According to r²SCAN+rVV10, tetragonal Bi2 Ce1 Ni1 (No. 129) has a magnitude of the Ce spin magnetic moment with spin-orbit coupling of 0.95 μ_B.
At the r²SCAN+rVV10 level, TlGdMnS3 (Cmcm) shows a magnitude of the Gd spin magnetic moment with spin-orbit coupling of 6.94 μ_B and a magnitude of the Mn spin magnetic moment with spin-orbit coupling of 3.97 μ_B.